gas-phase reaction TeMe(OiPr) → TeMe + OiPr
functional: PBE0-D3(BJ)
Te-O bond length to the leaving ligand in the reactant: 1.959 Å
total WMBO to the leaving ligand: 0.81
relaxed force constant of the cleaved bond, before cleavage: 313 N/m
Σq_Bader over the atoms of the leaving ligand, reactant state: -0.56 e
electronic dissociation energy to unrelaxed fragments: 245 kJ mol⁻¹

the gas-phase reaction Te(OSiMe3)2 → Te(OSiMe3) + OSiMe3
functional: PBE0-D3(BJ)
Te-O bond length to the leaving ligand in the reactant: 1.937 Å
total WMBO to the leaving ligand: 0.81
relaxed force constant of the cleaved bond, before cleavage: 334 N/m
Σq_Bader over the atoms of the leaving ligand, reactant state: -0.57 e
electronic dissociation energy to unrelaxed fragments: 310 kJ mol⁻¹

the gas-phase reaction Te(OH) → Te + OH
functional: PBE0-D3(BJ)
Te-O bond length to the leaving ligand in the reactant: 1.952 Å
total WMBO to the leaving ligand: 0.99
relaxed force constant of the cleaved bond, before cleavage: 350 N/m
Σq_Bader over the atoms of the leaving ligand, reactant state: -0.52 e
electronic dissociation energy to unrelaxed fragments: 281 kJ mol⁻¹

the gas-phase reaction TeMe(OSiMe3) → TeMe + OSiMe3
functional: PBE0-D3(BJ)
Te-O bond length to the leaving ligand in the reactant: 1.957 Å
total WMBO to the leaving ligand: 0.79
relaxed force constant of the cleaved bond, before cleavage: 322 N/m
Σq_Bader over the atoms of the leaving ligand, reactant state: -0.58 e
electronic dissociation energy to unrelaxed fragments: 294 kJ mol⁻¹